First-principles data

Task: estimate the DD-PBE0 on HSE06 geometries result for Cr on Al's site in wurtzite AlN (P63mc) (charge -2, spin 5/2, about C3v symmetry, nucleus: Al with 4 N at 1.88 to 1.89 Å, 5.1 Å from the atom with the most spin) (remark: the isotropic part lacks core polarization).
Answer: isotropic ²⁷Al HFCC 2.59 MHz and ²⁷Al dipolar hyperfine coupling b (A$_∥$ = a$_{iso}$ + 2b) 0.27 MHz

Task: estimate the PBEsol on HSE06 geometries result for the point defect Mo$_{i}$ in corundum (Al$_2$O$_3$) (charge +1, spin 1/2, about Ci symmetry, nucleus: Al with 6 O at 1.84 to 1.98 Å, 3.69 Å from the atom with the most spin, mean of 2 alike) (remark: the isotropic part lacks core polarization).
Answer: isotropic ²⁷Al HFCC 4.45 MHz and ²⁷Al dipolar hyperfine coupling b (A$_∥$ = a$_{iso}$ + 2b) 0.58 MHz